Calculated properties

Within BEEF-vdW, Hf₂Zr₂Co₄ZnCd in C2 is found to have a density of states within about 0.4 eV of the Fermi level of 0.906 states/eV per atom and an energy of mixing from HfZrCo2Zn and HfZrCo2Cd in the Imm2 structure of 1.307 meV/atom.
Within PBE0, Cd₂MnS₃ in P6₃mc (+3% biaxial strain in the (11-20) plane, other dimensions held) (remark: not the ground state) is found to have a largest spin moment on one atom of 4.554 μB.